First-principles data

Q: What does r2SCAN on r2SCAN+rVV10 geometries give for a surface Zr atom (bonded to 6 O, and to N of the adsorbate; 1.5 Å below the adsorbate-free surface's top heavy atom) beside intact adsorbed pyridine on ZrO2(-111) (monoclinic, hydroxylated, bridging OH at 4.5 nm⁻²) (surface coverage 0.75 nm⁻²)?
A: The initial-state Bader charge of Zr (no core hole) is 2.65 e and the Bader charge on Zr in the core-hole state, including the charge of the hole is 2.70 e.